We ran r2SCANh on ZnCdMg$_2$Si$_3$As$_6$S in P1 and found that its calculated band gap is 2.4 eV. We ran rev-vdW-DF2 on P$_2$O in Cmce and found that its magnetic moment is 0.0 μB per atom. We ran Boltzmann equation in PET-MAD, on a structure that the potential relaxed and DFT didn't on SnCdP$_2$ in P$\bar{4}$m2 (temperature: 300, grain: 20) and found that its share of the lattice thermal conductivity that is tunnelling between modes at 300 K by the Boltzmann equation in a learned potential is 0.12 %, its share of the heat-carrying phonons' scattering that is by four-phonon collisions at 300 K by the Boltzmann equation in a learned potential is 19.9 %, its free path beyond which half of the heat is carried at 300 K by the Boltzmann equation in a learned potential is 214.8 nm, its lattice thermal conductivity along a at 300 K by the Boltzmann equation in a learned potential is 21.04 W/(m K), its lattice thermal conductivity along b at 300 K by the Boltzmann equation in a learned potential is 21.04 W/(m K) and its lattice thermal conductivity along c at 300 K by the Boltzmann equation in a learned potential is 19.71 W/(m K). Measurements on SnCdP2 (chalcopyrite, I-42d) find a thermal conductivity of 14 W/(m K) (300 K). We ran DFT-PBEsol on Cu3Al4Si4 in Ibam and found that its bulk modulus is 103 GPa.